Computed values

BaLaThSc2Si2S [P4/nmm] by r²SCAN (remark: the magnetic order is undecided) → magnetic moment per atom 0.00 Bohr magnetons per atom
CoNi3As8 [R-3], (10-11) surface, no spin by r²SCAN → γ_surf 0.94 J m⁻²
Ac1 Se2 [P2_1/c] by r2SCAN+rVV10 → bulk modulus B 64 GPa
NaLiPbPt2Ir4B7N7Te12 [P3] by HSE06 → calculated lowest direct bandgap 0.35 eV